Computed values

Compound, Symmetry, System, Theory, Remark, Result, experimental value
TaNbV2O10, Pm, -, RPBE+U, doubtful, average electron effective mass 1.70 m0, -
cubic Sr2TiPbO6, Fm-3m, -, DFT (PBE), doubtful: it includes the strain energy of another functional's geometry, formation energy from the elements -2.33 eV per atom, -
Ge2Bi3SbTe8, -, sheet, HSE06@PBE, -, E_vac − E_VBM 5.22 eV, -
fluorite TiO2, -, -, DFT (r2SCAN), -, density 4.789 g/cc; mean NN distance 2.080 Å; a-axis lattice constant 4.803 Å; mean distance d_avg of the 8 nearest atoms from the Ti site 2.080 Å, TiO2 (α): density = 4.14 g/cm³